Calculated properties

amorphous InGaZnO4 (a-InGaZnO4), O atom (bonded to 2 In and 2 Zn; 3.53 Å from the defect) at an O vacancy (charge 0; the missing O was bonded to 2 In, 1 Ga and 1 Zn; nearest metals In at 2.0 Å, In at 2.1 Å, Ga at 2.4 Å, Zn at 2.4 Å and In at 3.2 Å) by HSE06 on r²SCAN geometries (remark: such values missed their lab check; a learned potential made the glass) -> ¹⁷O QCC (C_Q) -2.72 MHz